Q: What does r²SCAN give for La3ScP5 [P63/mcm]?
A: The interband ε_2 at 3 eV is 13 and the interband ε_2 at 5 eV is 11.

Task: estimate the r²SCAN result for La4Ag2Au3 [C2/m].
Answer: interband ε_2 at 0.5 eV 91, interband ε_2 at 0.75 eV 62, interband ε_2 at 1 eV 44, interband ε_2 at 1.25 eV 33, interband ε_2 at 1.5 eV 24 and interband ε_2 at 2 eV 13

Q: What does r²SCAN give for Sr2AuSn3 [Cm]?
A: The interband ε_2 at 3 eV is 15 and the interband ε_2 at 5 eV is 5.0.

Task: estimate the r²SCAN result for BaSrPd2Ga2 [P-3m1].
Answer: interband ε_2 at 0.5 eV 90, interband ε_2 at 0.75 eV 39, interband ε_2 at 1 eV 16, interband ε_2 at 1.25 eV 19, interband ε_2 at 1.5 eV 14 and interband ε_2 at 2 eV 7.4

Q: What does r²SCAN give for BaMg2In2 [I4/mmm]?
A: The interband ε_2 at 3 eV is 12 and the interband ε_2 at 5 eV is 3.7.

Task: estimate the r²SCAN+rVV10 result for AuSnTe [Pca21].
Answer: interband ε_2 at 3 eV 21 and interband ε_2 at 5 eV 5.7

Task: estimate the r²SCAN result for YSn4 [Imma].
Answer: interband ε_2 at 0.5 eV 153, interband ε_2 at 0.75 eV 104, interband ε_2 at 1 eV 78, interband ε_2 at 1.25 eV 59, interband ε_2 at 1.5 eV 42 and interband ε_2 at 2 eV 24

Task: estimate the r²SCAN result for CaNiSn [C2/m].
Answer: interband ε_2 at 0.5 eV 46, interband ε_2 at 0.75 eV 34, interband ε_2 at 1 eV 28, interband ε_2 at 1.25 eV 23, interband ε_2 at 1.5 eV 18 and interband ε_2 at 2 eV 12

Q: What does r²SCAN give for Ni5GaSi [P4/mmm]?
A: The interband ε_2 at 3 eV is 8.9 and the interband ε_2 at 5 eV is 6.4.

Task: estimate the r²SCAN result for Ba2SrAu2 [P4/mbm].
Answer: interband ε_2 at 3 eV 1.6 and interband ε_2 at 5 eV 6.1

Q: What does r²SCAN give for Y6BiP3Se2 [C2/m]?
A: The interband ε_2 at 3 eV is 8.2 and the interband ε_2 at 5 eV is 8.4.

Task: estimate the r²SCAN result for La2PdPtZn [P21/m].
Answer: interband ε_2 at 3 eV 13 and interband ε_2 at 5 eV 7.2

Task: estimate the r²SCAN result for InGaSn5 [P4/mmm].
Answer: interband ε_2 at 3 eV 8.6 and interband ε_2 at 5 eV 1.7

Q: What does r²SCAN give for ErCo2B2 [I4/mmm]?
A: The interband ε_2 at 3 eV is 8.9 and the interband ε_2 at 5 eV is 8.7.

Q: What does r²SCAN give for Dy5Ge3C [P63/mcm]?
A: The interband ε_2 at 0.5 eV is 25, the interband ε_2 at 0.75 eV is 16, the interband ε_2 at 1 eV is 25, the interband ε_2 at 1.25 eV is 26, the interband ε_2 at 1.5 eV is 16 and the interband ε_2 at 2 eV is 13.

Task: estimate the r²SCAN+rVV10 result for Ba2Sr4As3F2 [I4/mmm].
Answer: interband ε_2 at 3 eV 6.8 and interband ε_2 at 5 eV 5.4

Task: estimate the r²SCAN result for EuGdH4 [P4/mmm].
Answer: interband ε_2 at 3 eV 2.3 and interband ε_2 at 5 eV 3.8

Q: What does r²SCAN give for Zr6RhPd [R-3]?
A: The interband ε_2 at 0.5 eV is 105, the interband ε_2 at 0.75 eV is 68, the interband ε_2 at 1 eV is 51, the interband ε_2 at 1.25 eV is 43, the interband ε_2 at 1.5 eV is 36 and the interband ε_2 at 2 eV is 27.

Q: What does r²SCAN give for Li8Pr7Ge10 [Cmmm]?
A: The interband ε_2 at 3 eV is 14 and the interband ε_2 at 5 eV is 9.3.

Task: estimate the r²SCAN result for BaRuZnGa2 [P4/mmm].
Answer: interband ε_2 at 0.5 eV 0.74, interband ε_2 at 0.75 eV 0.92, interband ε_2 at 1 eV 1.1, interband ε_2 at 1.25 eV 1.5, interband ε_2 at 1.5 eV 4.2 and interband ε_2 at 2 eV 11

Q: What does r²SCAN give for Ba2PdSi3 [Fmmm]?
A: The interband ε_2 at 3 eV is 13 and the interband ε_2 at 5 eV is 6.2.

Task: estimate the r²SCAN result for Mn7GeN2 [P4/mmm].
Answer: interband ε_2 at 0.5 eV 48, interband ε_2 at 0.75 eV 35, interband ε_2 at 1 eV 24, interband ε_2 at 1.25 eV 21, interband ε_2 at 1.5 eV 19 and interband ε_2 at 2 eV 17

Q: What does r²SCAN give for YScIr [P-62m]?
A: The interband ε_2 at 3 eV is 13 and the interband ε_2 at 5 eV is 8.3.

Q: What does r²SCAN give for ZrRhAs [Pnma]?
A: The interband ε_2 at 3 eV is 18 and the interband ε_2 at 5 eV is 9.3.

Q: What does r²SCAN give for YZrFe8B2 [P6/mmm]?
A: The interband ε_2 at 3 eV is 15 and the interband ε_2 at 5 eV is 6.7.

Q: What does r²SCAN give for NiRh4ZnAl2 [P4/mmm]?
A: The interband ε_2 at 0.5 eV is 24, the interband ε_2 at 0.75 eV is 26, the interband ε_2 at 1 eV is 38, the interband ε_2 at 1.25 eV is 34, the interband ε_2 at 1.5 eV is 30 and the interband ε_2 at 2 eV is 25.

Q: What does r²SCAN give for Sc5ZrRu4 [P4/mmm]?
A: The interband ε_2 at 3 eV is 13 and the interband ε_2 at 5 eV is 11.

Q: What does r²SCAN give for ErNi4B [P6/mmm]?
A: The interband ε_2 at 3 eV is 11 and the interband ε_2 at 5 eV is 7.8.

Q: What does r²SCAN give for Sc2BiS [R3m]?
A: The interband ε_2 at 0.5 eV is 22, the interband ε_2 at 0.75 eV is 13, the interband ε_2 at 1 eV is 17, the interband ε_2 at 1.25 eV is 20, the interband ε_2 at 1.5 eV is 19 and the interband ε_2 at 2 eV is 17.

Q: What does r²SCAN give for Ir2PdZn8 [Cmmm]?
A: The interband ε_2 at 3 eV is 9.9 and the interband ε_2 at 5 eV is 7.2.

Q: What does r²SCAN give for Sr2Au4Ge3Sb [P-4m2]?
A: The interband ε_2 at 0.5 eV is 82, the interband ε_2 at 0.75 eV is 46, the interband ε_2 at 1 eV is 27, the interband ε_2 at 1.25 eV is 19, the interband ε_2 at 1.5 eV is 15 and the interband ε_2 at 2 eV is 10.

Task: estimate the r²SCAN result for MgZrTi [P4/nmm].
Answer: interband ε_2 at 0.5 eV 62, interband ε_2 at 0.75 eV 44, interband ε_2 at 1 eV 54, interband ε_2 at 1.25 eV 51, interband ε_2 at 1.5 eV 38 and interband ε_2 at 2 eV 25